At the optB88-vdW level, PbZn2O3 (Immm) shows a θD^el of 340.1 K. At the r2SCAN level, LaCuO3 (R-3c) (ε_[11-20] = +2%, uniaxial) shows a mean ε_trans of -0.689 %. At the HSE06 level, HfWN2 (P-6) shows an electronic density of states near the Fermi level (within about 0.4 eV) of 0.108 states/eV per atom. According to PBEsol, In5GaP3Sb3 (P3m1) has a ΔEf of -0.08 eV per atom. At the PBEsol level, TaMnIrRh (I-4m2) shows a transverse sound velocity vt of the polycrystalline aggregate of 2.781 km s⁻¹ and a θD^el of 381.4 K. According to HSE06, HgAsN (P3m1) (remark: doubtful: it relaxed to a cell whose proportions differ from the given one's by over 8%) has a ΔEf of 0.49 eV per atom. According to HSE06, CoCu5 (Cmmm) (at 5 GPa) has a magnetic moment per atom of 0.32 μ_B/atom. According to r2SCAN, HfMnIr2Co2Ga2 (P-4m2) has a volume per atom of 13.8 Å³/atom. According to HSE06, Sc2GeO5 (C2/c) (ε_[010] = -2%, uniaxial) has a calculated minimum direct energy gap of 6.260 eV. According to BLYP, WMoP2As2 (Cm) (+0.75% biaxial strain in the (010) plane) has an electronic density of states near the Fermi level (within about 0.2 eV) of 0.177 states/eV per atom. At the HSEsol level, Sr2Cu2O5 (Pbam) (ε_[100] = -1.2%, uniaxial) (remark: doubtful) shows a calculated VBM–CBM gap of 0.43 eV. According to HSE06, ordered K2CuP0.5Sb0.5 (Amm2) has a ΔEf of -0.40 eV per atom. According to r2SCAN, Sc3Co2Zn (P4/mmm) (remark: not the ground state; doubtful) has an electronic density of states near the Fermi level (within about 0.2 eV) of 0.540 states/eV per atom, a modulus of rigidity (Hill average) of 55.90 GPa, a Hill-averaged Young's modulus of 143.1 GPa, a C11 of 182.7 GPa, a C12 of 74.34 GPa and a C13 of 76.36 GPa. At the HSEsol level, GeC (P6_3/mmc) (ε_[0001] = -1.2%, uniaxial) shows a calculated minimum direct energy gap of 1.054 eV. According to MACE-MPA-0 (machine-learned potential), CuMnS2 (P6_3/mmc) has a C44 of 21.16 GPa, a Voigt-Reuss-Hill Poisson ratio ν_VRH of 0.288, a vL (polycrystal) of 4.815 km s⁻¹, a transverse sound velocity vt of the polycrystalline aggregate of 2.626 km s⁻¹ and a θD^el of 341.4 K. According to rev-vdW-DF2, YCo (Cmcm) has an electronic density of states near the Fermi level (within about 0.2 eV) of 1.020 states/eV per atom and a Fermi-surface average of vF of 1.658 10⁵ m/s. According to HSE06, ordered Sn0.5Si0.5O2 (P312) (P312 ordering, 88% unlike pairs) has a volume per atom of 19.6 Å³/atom. According to LDA, Mn3Pt (Pm-3m) (remark: not the ground state) has a magnetic moment per atom of 0.21 μ_B/atom. According to LDA, NbCoSi (F-43m) (remark: without LO-TO splitting) has a highest phonon wavenumber at q = 0 (without LO–TO splitting) of 343 1/cm. At the r2SCAN level, Mg2Pt9Pd (P4/mmm) shows a bulk modulus B of 221 GPa. At the PBEsol level, Mg3Hg3Se2Te4 (P3m1) shows a bulk modulus B of 41 GPa. At the PET-OMat-S (machine-learned potential) level, IrB2 (Pmmn) shows a volume per atom of 9.5 Å³/atom. According to HSE06, K2Se5 (C2/m) (pressure: 1 GPa) has a calculated minimum direct energy gap of 1.938 eV and a hole effective mass (harmonic mean over directions) of 0.449 m_0. At the PBEsol level, Hf2CoAl3 (Cmmm) shows a ΔEf of -0.34 eV per atom.